bare (111)-oriented copper surface, surface Cu atom (bonded to 9 Cu, and to N of the adsorbate; 0.3 Å above the adsorbate-free surface's top heavy atom; Cu-Cu 2.52 to 2.71 Å, Cu-adsorbate N 2.34 Å) beside intact adsorbed W(NtBu)2(NMe2)2, adsorbate coverage of 0.67 per nm² / PBEsol ΔSCF on r2SCAN+rVV10 geometries (remark: its lab check passed, but had no case like this) / Cu 2p3/2 binding energy (referenced to the Fermi level, calibrated to one measured line) 932.53 eV / Cu 2p3/2 chemical shift referenced to the substrate's own Cu 2p3/2 line -0.28 eV